Simulation summary

- (010) In$_2$MnZr$_2$S$_6$ surface in C2/m, monoclinic, thickness t = 16.3 Å: r2SCAN (remark: not the ground state) maximum local spin moment 4.416 Bohr magnetons
- MgMoF6 in C2/m, sheet, 1 layer: vdW-DF-C09 maximum local spin moment 1.584 Bohr magnetons
- Mg3VO4 in Cmmm: LDA maximum local spin moment 2.271 Bohr magnetons
- CoNi$_3$Au$_2$Cu$_2$N$_2$ in Fmmm, orthorhombic: HSE06 (remark: doubtful) maximum local spin moment 2.153 Bohr magnetons